The O atom (of those within 4 Å) whose 1s level changes most at an O vacancy (charge 0) in amorphous InGaZnO4 of low density (5.53 g/cm³) was studied in DFT (r2SCAN) (remark: such values missed their lab check; a learned potential made the glass; some sites may ionize in a larger cell; some sites include a lasting rearrangement of the glass), where its absolute value of C_Q(¹⁷O), averaged over the 4 sites with 1 In + 2 Ga coordination equals 5.35 MHz and its size of the quadrupole coupling C_Q of ¹⁷O (mean over the 7 sites where it's bonded to 1 In, 1 Ga and 1 Zn) equals 4.30 MHz.
Within LAK on r2SCAN geometries, the O atom (of those within 4 Å) whose 1s level changes most at an O vacancy holding one H (charge -1; with two electrons trapped on metals) in amorphous indium gallium zinc oxide with an atomic ratio of In:Ga:Zn = 10:1:1 (remark: such values missed their lab check; a learned potential made the glass; most sites may ionize in a larger cell; some sites include a lasting rearrangement of the glass; most sites are probably less stable than at charge +1) is found to have a ¹⁷O C_Q magnitude (mean of 9 sites) of 3.56 MHz, a 9-site minimum of the magnitude of C_Q = eQV_zz/h for O-17 of 0.58 MHz, a ¹⁷O C_Q magnitude (max of 9 sites) of 5.76 MHz and a 1σ spread in the magnitude of C_Q(¹⁷O) across 9 sites of 1.56 MHz.
The O atom (of those within 4 Å) whose 1s level changes most at an O vacancy holding one H (charge -1; with two electrons trapped on metals) in amorphous indium gallium zinc oxide with an atomic ratio of In:Ga:Zn = 2:1:1 was studied in HSE06 on r2SCAN geometries (remark: such values missed their lab check; a learned potential made the glass; most sites may ionize in a larger cell; some sites aren't minima in HSE06; some sites include a lasting rearrangement of the glass; most sites are probably less stable than at charge +1), where its ¹⁷O C_Q magnitude (mean of 17 sites) equals 4.31 MHz, its 17-site minimum of the magnitude of C_Q = eQV_zz/h for O-17 equals 1.77 MHz, its ¹⁷O C_Q magnitude (max of 17 sites) equals 6.36 MHz, its 1σ spread in the magnitude of C_Q(¹⁷O) across 17 sites equals 1.43 MHz, its absolute value of C_Q(¹⁷O), averaged over the 4 sites with 2 In + 1 Ga coordination equals 5.24 MHz and its size of the quadrupole coupling C_Q of ¹⁷O (mean over the 3 sites where it's bonded to 3 In) equals 5.57 MHz.
The O atom (of those within 4 Å) whose 1s level changes most at interstitial H (charge -1) in amorphous indium gallium zinc oxide with an atomic ratio of In:Ga:Zn = 1:3:6 was studied in HSE06 on r2SCAN geometries (remark: such values missed their lab check; a learned potential made the glass; some sites include a lasting rearrangement of the glass; most sites probably have a lower form), where its ¹⁷O C_Q magnitude (mean of 16 sites) equals 4.01 MHz, its 16-site minimum of the magnitude of C_Q = eQV_zz/h for O-17 equals 2.31 MHz, its ¹⁷O C_Q magnitude (max of 16 sites) equals 5.59 MHz, its 1σ spread in the magnitude of C_Q(¹⁷O) across 16 sites equals 1.07 MHz, its absolute value of C_Q(¹⁷O), averaged over the 3 sites with 2 Ga + 1 Zn coordination equals 4.93 MHz and its absolute value of C_Q(¹⁷O), averaged over the 5 sites with 1 Ga + 2 Zn coordination equals 4.10 MHz.
The O atom (of those within 4 Å) whose 1s level changes most at an O vacancy (charge 0) in amorphous oxide of In and Ga in the atomic ratio 1:1 was studied in DFT (r2SCAN) (remark: such values missed their lab check; a learned potential made the glass; some sites may ionize in a larger cell; some sites aren't minima in HSE06; some sites include a lasting rearrangement of the glass), where its ¹⁷O C_Q magnitude (mean of 16 sites) equals 4.20 MHz, its 16-site minimum of the magnitude of C_Q = eQV_zz/h for O-17 equals 1.58 MHz, its ¹⁷O C_Q magnitude (max of 16 sites) equals 5.87 MHz and its 1σ spread in the magnitude of C_Q(¹⁷O) across 16 sites equals 1.44 MHz.
A hydroxyl's O at interstitial H (charge -1; with two electrons trapped on metals) in amorphous indium gallium zinc oxide with an atomic ratio of In:Ga:Zn = 1:1:2 was studied in DFT (r2SCAN) (remark: such values missed their lab check; a learned potential made the glass; some sites may ionize in a larger cell; some sites aren't minima in HSE06; most sites include a lasting rearrangement of the glass; most sites are probably less stable than at charge +1), where its ¹⁷O C_Q magnitude (mean of 21 sites) equals 5.54 MHz, its 21-site minimum of the magnitude of C_Q = eQV_zz/h for O-17 equals 2.83 MHz, its ¹⁷O C_Q magnitude (max of 21 sites) equals 7.17 MHz, its 1σ spread in the magnitude of C_Q(¹⁷O) across 21 sites equals 1.08 MHz, its size of the quadrupole coupling C_Q of ¹⁷O (mean over the 4 sites where it's bonded to 1 In, 1 Ga and 1 Zn) equals 5.01 MHz and its absolute value of C_Q(¹⁷O), averaged over the 9 sites with 1 In + 2 Zn coordination equals 5.55 MHz.
The O atom (of those within 4 Å) whose 1s level changes most at an O vacancy (charge 0) in amorphous oxide of In and Zn in the atomic ratio 2:1 was studied in LAK on r2SCAN geometries (remark: such values missed their lab check; a learned potential made the glass; some sites may ionize in a larger cell), where its ¹⁷O C_Q magnitude (mean of 5 sites) equals 3.47 MHz, its 5-site minimum of the magnitude of C_Q = eQV_zz/h for O-17 equals 1.39 MHz, its ¹⁷O C_Q magnitude (max of 5 sites) equals 5.24 MHz and its 1σ spread in the magnitude of C_Q(¹⁷O) across 5 sites equals 1.63 MHz.
The O atom (of those within 4 Å) whose 1s level changes most at an O vacancy holding one H (charge -1; with two electrons trapped on metals) in amorphous indium gallium zinc oxide with an atomic ratio of In:Ga:Zn = 2:3:1 was studied in LAK on r2SCAN geometries (remark: such values missed their lab check; a learned potential made the glass; most sites may ionize in a larger cell; some sites include a lasting rearrangement of the glass; most sites are probably less stable than at charge +1), where its ¹⁷O C_Q magnitude (mean of 6 sites) equals 4.13 MHz, its 6-site minimum of the magnitude of C_Q = eQV_zz/h for O-17 equals 2.92 MHz, its ¹⁷O C_Q magnitude (max of 6 sites) equals 5.41 MHz and its 1σ spread in the magnitude of C_Q(¹⁷O) across 6 sites equals 1.08 MHz.
Within DFT (r2SCAN), the O atom (of those within 4 Å) whose 1s level changes most at an O vacancy holding one H (charge -1; with two electrons trapped on metals) in amorphous indium gallium zinc oxide with an atomic ratio of In:Ga:Zn = 4:2:3 (remark: such values missed their lab check; a learned potential made the glass; most sites may ionize in a larger cell; some sites include a lasting rearrangement of the glass; most sites are probably less stable than at charge +1) is found to have a ¹⁷O C_Q magnitude (mean of 15 sites) of 3.90 MHz, a 15-site minimum of the magnitude of C_Q = eQV_zz/h for O-17 of 1.79 MHz, a ¹⁷O C_Q magnitude (max of 15 sites) of 5.60 MHz and a 1σ spread in the magnitude of C_Q(¹⁷O) across 15 sites of 1.29 MHz.
Within HSE06 on r2SCAN geometries, a hydroxyl's O at interstitial H (charge +1) in amorphous indium gallium zinc oxide with an atomic ratio of In:Ga:Zn = 1:3:2 (remark: such values missed their lab check; a learned potential made the glass) is found to have an absolute value of C_Q(¹⁷O), averaged over the 3 sites with 1 In + 2 Zn coordination of 5.14 MHz.
Within LAK on r2SCAN geometries, a hydroxyl's O at interstitial H (charge -1; with two electrons trapped on metals) in amorphous oxide of In and Zn in the atomic ratio 1:3 (remark: such values missed their lab check; a learned potential made the glass; most sites may ionize in a larger cell; some sites include a lasting rearrangement of the glass; most sites are probably less stable than at charge +1) is found to have a ¹⁷O C_Q magnitude (mean of 16 sites) of 5.07 MHz, a 16-site minimum of the magnitude of C_Q = eQV_zz/h for O-17 of 2.06 MHz, a ¹⁷O C_Q magnitude (max of 16 sites) of 6.72 MHz, a 1σ spread in the magnitude of C_Q(¹⁷O) across 16 sites of 1.31 MHz, an absolute value of C_Q(¹⁷O), averaged over the 8 sites with 1 In + 2 Zn coordination of 5.02 MHz and a size of the quadrupole coupling C_Q of ¹⁷O (mean over the 3 sites where it's bonded to 3 Zn) of 4.77 MHz.
Within DFT (r2SCAN), the O atom (of those within 4 Å) whose 1s level changes most at an O vacancy (charge +2) in amorphous oxide of Ga and Zn in the atomic ratio 2:1 (remark: such values missed their lab check; a learned potential made the glass; some sites include a lasting rearrangement of the glass) is found to have a ¹⁷O C_Q magnitude (mean of 6 sites) of 4.71 MHz, a 6-site minimum of the magnitude of C_Q = eQV_zz/h for O-17 of 3.19 MHz, a ¹⁷O C_Q magnitude (max of 6 sites) of 5.91 MHz and a 1σ spread in the magnitude of C_Q(¹⁷O) across 6 sites of 1.13 MHz.
Within LAK on r2SCAN geometries, a hydroxyl's O at interstitial H (charge -1; with two electrons trapped on metals) in amorphous indium gallium zinc oxide with an atomic ratio of In:Ga:Zn = 5:1:3 (remark: such values missed their lab check; a learned potential made the glass; most sites may ionize in a larger cell; some sites aren't minima in HSE06; most sites include a lasting rearrangement of the glass; most sites are probably less stable than at charge +1) is found to have a ¹⁷O C_Q magnitude (mean of 16 sites) of 4.83 MHz, a 16-site minimum of the magnitude of C_Q = eQV_zz/h for O-17 of 1.85 MHz, a ¹⁷O C_Q magnitude (max of 16 sites) of 6.76 MHz, a 1σ spread in the magnitude of C_Q(¹⁷O) across 16 sites of 1.10 MHz, an absolute value of C_Q(¹⁷O), averaged over the 6 sites with 2 In + 1 Zn coordination of 4.77 MHz and a size of the quadrupole coupling C_Q of ¹⁷O (mean over the 3 sites where it's bonded to 3 In) of 5.08 MHz.
The O atom (of those within 4 Å) whose 1s level changes most at an O vacancy (charge 0) in amorphous oxide of In and Ga in the atomic ratio 1:5 was studied in DFT (r2SCAN) (remark: such values missed their lab check; a learned potential made the glass; some sites include a lasting rearrangement of the glass), where its ¹⁷O C_Q magnitude (mean of 8 sites) equals 5.00 MHz, its 8-site minimum of the magnitude of C_Q = eQV_zz/h for O-17 equals 3.07 MHz, its ¹⁷O C_Q magnitude (max of 8 sites) equals 6.51 MHz, its 1σ spread in the magnitude of C_Q(¹⁷O) across 8 sites equals 1.00 MHz, its size of the quadrupole coupling C_Q of ¹⁷O (mean over the 4 sites where it's bonded to 3 Ga) equals 5.27 MHz and its absolute value of C_Q(¹⁷O), averaged over the 3 sites with 1 In + 2 Ga coordination equals 5.28 MHz.
Within LAK on r2SCAN geometries, the O atom (of those within 4 Å) whose 1s level changes most at interstitial H (charge -1) in amorphous In-Ga-Zn oxide (In:Ga:Zn = 5:1:6) (remark: such values missed their lab check; a learned potential made the glass; some sites include a lasting rearrangement of the glass; most sites probably have a lower form) is found to have a ¹⁷O C_Q magnitude (mean of 16 sites) of 2.88 MHz, a 16-site minimum of the magnitude of C_Q = eQV_zz/h for O-17 of 1.14 MHz, a ¹⁷O C_Q magnitude (max of 16 sites) of 5.09 MHz, a 1σ spread in the magnitude of C_Q(¹⁷O) across 16 sites of 1.20 MHz, an absolute value of C_Q(¹⁷O), averaged over the 3 sites with 2 In + 2 Zn coordination of 2.55 MHz and an absolute value of C_Q(¹⁷O), averaged over the 3 sites with 1 In + 3 Zn coordination of 2.71 MHz.
Within DFT (r2SCAN), the O atom (of those within 4 Å) whose 1s level changes most at an O vacancy (charge +2) in amorphous In-Ga oxide (In:Ga = 2:1) (remark: such values missed their lab check; a learned potential made the glass; some sites aren't minima in HSE06; some sites include a lasting rearrangement of the glass) is found to have a ¹⁷O C_Q magnitude (mean of 7 sites) of 3.84 MHz, a 7-site minimum of the magnitude of C_Q = eQV_zz/h for O-17 of 2.45 MHz, a ¹⁷O C_Q magnitude (max of 7 sites) of 5.99 MHz and a 1σ spread in the magnitude of C_Q(¹⁷O) across 7 sites of 1.34 MHz.